Compound, Space group, Case, Functional, Result
AlBN₃Y, "P3m1, no. 156", -, DFT (PBEsol), calculated Eg^dir 2.113 eV
Mo₂Nb₂SSe₅, "Pm, no. 6", (001) plane strained biaxially by +0.8%, DFT (PBE), electronic density of states near the Fermi level (within about 0.2 eV) 0.436 states/eV per atom; energy relative to the unstrained structure 0.682 meV/atom; average in-plane stress (tensile positive) 0.866 GPa